Computed values

## Sc3SnCN (space group P-3m1), neutral antisite scandium on the tin sublattice (Sc(Sn)), supercell size: 36 atoms, reference: pure elements
PBEsol results
formation energy E_f: 1.48 eV

## Ca2Pd3AgSb4 (space group C222), palladium-site cobalt (Co(Pd)) (5-fold site), site fraction 1/9
r2SCAN results
density of states within about 0.4 eV of the Fermi energy: 0.388 states/eV per atom

## BeGaAlTe4 (space group I-4)
r2SCAN results
length of lattice vector a: 5.872 Å
unit-cell edge length c: 11.80 Å

## RbCdSbBr2Cl4 (space group C2)
DD-r2SCANH results
calculated bandgap: 5.26 eV

## ordered Hf0.5Zr0.5N (space group P-6m2)
r2SCAN results
density of states within about 0.4 eV of the Fermi energy: 0.245 states/eV per atom

## Li2AgAsS4(100) surface (space group I-42m), 8.3 Å thick
MACE-MPA-0+D3(BJ) (machine-learned potential) results
γ_surf: 0.72 J/m^2

## ordered Sc2S2.5Se0.5(010) surface (space group C2/m), 3.7 Å thick
N12-SX results
remark: doubtful: it includes the strain energy of another functional's geometry
γ_surf: 0.60 J/m^2

## CsNa2H2F(010) surface (space group Immm), 4.6 Å thick
HISS+SOC results
calculated bandgap: 4.52 eV

## SrMg6Sn2 (space group P4/mmm), neutral vacant magnesium site (Va(Mg)) (site 3 of 3), supercell size: 36 atoms, reference: pure elements
PBEsol results
formation energy E_f: 0.84 eV

## CsPdO6I (space group P312)
HSE06 results
remark: doubtful
directionally averaged hole effective mass (harmonic mean): 3.195 m_e

## HfZrAsP(11-20) surface (space group P-3m1), 9.2 Å thick
rev-vdW-DF2 results
density of states within about 0.2 eV of the Fermi energy: 0.468 states/eV per atom

## KNaCdSnS4 (space group I-4)
PBEsol results
K_0: 26 GPa

## VRhSb(110) surface (space group F-43m), 4.2 Å thick
PBEsol results
magnetic moment per atom: 0.34 Bohr magnetons per atom

## MoWP2O8F2 (space group P-1)
PBEsol results
remark: doubtful: differences from other cells or methods may come from unequal k-meshes, smearings or other settings
largest single-site spin moment (m_max): 1.281 μB

## In2Ga2PAs3 (space group Cmm2)
r2SCAN results
calculated widest band gap in the vicinity of the Fermi level: 0.515 eV
calculated highest occupied to lowest unoccupied eigenvalue gap: 0.515 eV

## PdAl (space group P213), Ni substituting for Pd, 1 in 16
AM05 results
density of states within about 0.4 eV of the Fermi energy: 0.282 states/eV per atom

## BaLaTe2(11-20) surface (space group R-3m), 4.6 Å thick
r2SCAN+rVV10 results
γ_surf: 0.72 J/m^2

## ScHf4Rh5 (space group P4/mmm)
PBEsol results
density of states within about 0.2 eV of the Fermi energy: 0.864 states/eV per atom

## FePt2(101) surface (space group I4/mmm), 13.2 Å thick
rVV10 results
work function φ: 5.18 eV

## FeCoPdNi(110) surface (space group P4mm), 3.6 Å thick
PBEsol results
density of states within about 0.2 eV of the Fermi energy: 1.016 states/eV per atom
largest single-site spin moment (m_max): 3.001 μB

## Ti4RuCoCu2 (space group P4mm)
HISS results
density of states within about 0.2 eV of the Fermi energy: 0.436 states/eV per atom
spin polarization near the Fermi level: 9.13 %
largest single-site spin moment (m_max): 1.956 μB

## Nb3WPt2Al6 (space group R3m)
BLYP results
remark: doubtful: it includes the strain energy of another functional's geometry
ΔE_f: -0.55 eV/atom

## LiMgInO3 (space group Imm2)
PBEsol+D3(BJ) results
conduction-band effective mass: 0.30 m_e

## RbLiSnBrCl5 (space group P1)
HSE06 results
calculated bandgap: 4.02 eV

## BeZn4Te5 (space group R3m), Ga substituting for Zn (site 3 of 4), 1 in 16
SevenNet-l3i5 (machine-learned potential) results
substitution energy E_sub: 0.20 eV

## Bi2O2Se (space group C2/c), (001) surface, 8.6 Å film
HSE06 results
calculated bandgap: 2.67 eV

## ordered Ta0.125Nb0.875P (space group Amm2), neutral antisite tantalum on the niobium sublattice (Ta(Nb)) (site 2 of 5), simulation box of 32 atoms
r2SCAN results
mean outward displacement of first-shell atoms from the defect site: -0.003 Å
largest host-atom relaxation distance: 0.007 Å

## Zr3Pt4 (space group R-3), Pd substituting for Pt (site 1 of 3), 1 in 16
AM05 results
remark: doubtful: it includes the strain energy of another functional's geometry
substitution energy E_sub: 0.42 eV

## SrRhZn(100) surface (space group P4/nmm), 4.5 Å thick
AM05 results
remark: doubtful: it includes the strain energy of another functional's geometry
γ_surf: 1.08 J/m^2

## vanadium monoxide (VO) (space group P4/nmm), (001) facet, 13.4 Å thick
PBEsol+U results
magnetic moment per atom: 0.83 Bohr magnetons per atom

## HfSn3O8 (space group Cm), neutral vacant oxygen site (Va(O)) (site 6 of 8), supercell size: 36 atoms, reference: pure elements
HSE06 results
formation energy E_f: 4.19 eV

## BaCaZnS3 (space group Cmcm), neutral vacant calcium site (Va(Ca)), supercell size: 36 atoms, reference: pure elements
HSE06 results
remark: doubtful: it includes the strain energy of another functional's geometry
formation energy E_f: 8.18 eV